Simulation summary

| Crystal | Space group | Case | observed | Method | Remark | Result |
|---|---|---|---|---|---|---|
| LiVF4 | Cmmm | neutral F interstitial, 24-atom cell, from the pure elements | - | optPBE-vdW | doubtful: it includes the strain energy of another functional's geometry | formation energy -1.5 eV |
| tetragonal IrTi2(100) | I4/mmm | 7.6 Å film | - | mBEEF | doubtful: it includes the strain energy of another functional's geometry | surface energy 2.8 J/m² |
| monoclinic titanium trisulfide | P21/m | Ir replacing Ti (IrTi), 1 in 8 | - | r²SCAN+D3(BJ) | - | net spin moment of the cell 1 μB; largest spin moment on one atom 0.271 μB |
| hexagonal MnScGe(10-10) | P-62m | 11.3 Å film | - | PBEsol+DMFT | - | largest lasting moment of a d shell in the paramagnet 3.180 μB; largest instantaneous moment of a d shell 3.413 μB |
| Rh2Ge | - | thin film exposing the (100) face, about 11 Å thick, with Ir for the outermost Rh | - | GGA-PBEsol | - | theoretical band gap 0.0 eV |
| orthorhombic SnNbTi2 | Ama2 | neutral vacant Ti site (VTi) (site 1 of 2), 32-atom cell, from the pure elements | - | r²SCAN+SOC | doubtful: it includes the strain energy of another functional's geometry | formation energy 1.8 eV |
| FeNiGe | P-62m | - | - | HSE12 | - | density of states within about 0.4 eV of the Fermi level 0.233 states/eV per atom; spin polarisation near the Fermi level -8.67 %; largest spin moment on one atom 3.197 μB |
| triclinic GaIn3As3Sb | P1 | neutral As self-interstitial (As_i), 32-atom cell, from the pure elements | - | GGA-PBEsol | - | formation energy 1.7 eV |
| RhPtCu2 | P4/mmm | Ni substituting for Pt, 1 in 8 | - | r²SCAN | - | lattice constant a 3.836 Å; lattice constant c 3.537 Å; mean distance from the doped site to its 12 nearest neighbours 2.598 Å; change in volume per atom -0.891 % |
| tetragonal Ta5Ti2 | I4/mmm | neutral vacant Ta site (VTa) (next to 13 Ta and 1 Ti), 35-atom cell | - | vdW-DF2 | - | density of states within about 0.4 eV of the Fermi level 1.456 states/eV per atom |
| YScAgIn | F-43m | neutral In-on-Ag antisite, 32-atom cell | - | r²SCAN | - | density of states within about 0.4 eV of the Fermi level 0.730 states/eV per atom |
| tetragonal Ni2PdRhGe2 | P4mm | neutral vacant Rh site (VRh), 24-atom cell | - | HISS | - | density of states within about 0.4 eV of the Fermi level 0.218 states/eV per atom |
| TaHf2S3Te3 | - | free-standing 2D crystal | - | r²SCAN-L | - | density of states within about 0.4 eV of the Fermi level 0.424 states/eV per atom |
| monoclinic Ag2KCs3Sb2 | Pm | - | - | MACE-MPA-0 (machine-learned potential) | - | formation energy -0.4 eV per atom |
| cubic Ni3MnSe4 | P-43m | - | - | MS1 | doubtful: it includes the strain energy of another functional's geometry | formation energy -0.3 eV per atom |
| monoclinic Sn2Si4GeC | Pm | - | - | GGA-PBEsol | - | volume 21 Å³ per atom |
| TaRh2 | - | (001) film, about 12 Å thick | - | HSE06 | - | density of states within about 0.2 eV of the Fermi level 0.358 states/eV per atom |
| fluorite-type platinum dialuminide(311) | - | 7.1 Å film | - | r²SCAN+SOC | - | density of states within about 0.2 eV of the Fermi level 0.504 states/eV per atom |
| Nb2HfSe6 | - | Ta replacing Nb (TaNb) in a sheet, 1 in 6 | - | PET-OMat-S (machine-learned potential) | doubtful: the cells may differ in a second way, such as a distortion that only some of them made, so their differences needn't come from the stated change | substitution energy -0.1 eV |
| rhombohedral gold(0001) | R-3m | 4.8 Å film | bulk Au (phase not stated): band gap = 0 eV (a metal, no gap) | r²SCAN+SOC | - | theoretical band gap 0.0 eV |
| hexagonal Sn3Pt2 | P63/mmc | - | - | HSE06 | - | density of states within about 0.4 eV of the Fermi level 0.263 states/eV per atom |
| orthorhombic Cu12Al3Ti | Fmm2 | - | - | r²SCAN | - | density 7.588 g/cm³; mean distance to the nearest neighbour 2.529 Å; lattice constant a 8.433 Å; lattice constant b 10.22 Å; lattice constant c 9.054 Å; mean distance from Ti to its 12 nearest neighbours 2.611 Å |
| ZrKTe2 | - | thin film exposing the (11-20) face, about 8 Å thick (on the ordered crystal's own axes) | - | HSEsol | - | density of states within about 0.2 eV of the Fermi level 0.383 states/eV per atom |
| rock-salt AgCl | Fm-3m | (001) surface, 16.3 Å film | AgCl (Fm-3m): ionisation energy = 7.55 eV (UPS) | GGA-PBEsol | - | ionization potential 5.4 eV |
| TaPd | P4/nmm | Cd substituting for Pd, 1 in 16 | - | r²SCAN+rVV10 | - | substitution energy 1.6 eV |
| In3GaSe3S | Pm | sheet, 1 layer | - | r²SCAN+D4 | - | cleavage energy 0.2 J/m² |
| Sn2Ge5Si | Pmm2 | neutral Si-on-Ge antisite (site 3 of 5), 32-atom cell, from the pure elements | - | HSE06 | doubtful: it includes the strain energy of another functional's geometry | formation energy 0.1 eV |
| monoclinic ZnCu5Au4(100) | C2/m | 13.4 Å film | - | r²SCAN+SOC | - | work function 4.7 eV |
| beta-niobium subcarbide | - | Bi replacing Nb (BiNb), 1 in 18 | - | HSE06 | - | substitution energy 4.9 eV |
| orthorhombic ZnIrY(100) | Cmcm | 6.2 Å film | - | HSE06 | - | density of states within about 0.2 eV of the Fermi level 0.343 states/eV per atom |
| tetragonal ZnPd2LaMg | I-4m2 | - | - | GGA-PBEsol | - | density of states within about 0.2 eV of the Fermi level 0.487 states/eV per atom |
| monoclinic tungsten diarsenide | C2/m | Sn replacing W (SnW), 16.7% Sn | - | HSE06 | - | density of states within about 0.4 eV of the Fermi level 0.341 states/eV per atom |